HSE06@PBE gives trigonal Pb3SSe2 in #164 a calculated direct gap Eg,dir of 0.574 eV.